[r²SCAN+SOC] TaScB4 (P6/mmm): density of states within about 0.2 eV of the Fermi level = 0.145 states/eV per atom